First-principles data

1. Li₃NiO₃ (P312): r2SCAN density 3.57 g/cm³, energy above competing phases 158 meV/atom, cohesive energy 4.14 eV/atom
2. Sc₂Fe₃Al (P6₃/mmc): r2SCAN density 5.15 g/cm³, energy above competing phases 9 meV/atom, cohesive energy 4.53 eV/atom, states at Fermi level 0.67 per eV per atom
3. HfCuGe₂ (P4/nmm): r2SCAN density 9.96 g/cm³, energy above competing phases -3 meV/atom, cohesive energy 4.92 eV/atom, states at Fermi level 0.36 per eV per atom
4. post-perovskite CaPtO₃: r²SCAN+rVV10 density 8.32 g/cm³, energy above competing phases -36 meV/atom, cohesive energy 5.23 eV/atom
5. Li₂Ni₇Si₃ (I4/mmm): r2SCAN density 6.81 g/cm³, energy above competing phases 19 meV/atom, cohesive energy 4.59 eV/atom, states at Fermi level 0.47 per eV per atom
6. Ti4Fe2As3 (Amm2): PBE density 6.68 g/cm³, energy above competing phases 30 meV/atom, cohesive energy 5.15 eV/atom, states at Fermi level 0.64 per eV per atom
7. LiYbO2 (I41/amd): r2SCAN density 7.34 g/cm³, energy above competing phases 16 meV/atom, cohesive energy 5.23 eV/atom
8. CsMn2SnS6 (Cmcm): PBE density 3.30 g/cm³, cohesive energy 3.71 eV/atom